First-principles data

the reaction MoF6* → MoF5* + F* on Si-terminated Mo3Si(110) precovered with 5.9 CH3 per nm², 1.35 nm² cell by rev-vdW-DF2 (remark: the layer rearranges into a higher form than its reference, and a lower one may exist; DFT didn't follow the whole path) → Mo-F separation at the saddle point for the dissociating bond 3.67 angstrom, magnitude of the TS imaginary frequency with the slab atoms held fixed 55 cm⁻¹, net atomic Bader charges summed over the adsorbate in the transition state -1.86 e, ZPE difference between transition state and initial state 0.02 eV
surface reaction MoF₂(ads) + H(ads) → MoF(ads) + HF(ads) on Mo(321) by rev-vdW-DF2 → Mo-F separation at the saddle point for the dissociating bond 3.69 angstrom, length of the forming F-H bond in the transition state 1.14 angstrom, magnitude of the TS imaginary frequency with the slab atoms held fixed 814 cm⁻¹, net atomic Bader charges summed over the adsorbate in the transition state -0.88 e, ZPE difference between transition state and initial state -0.09 eV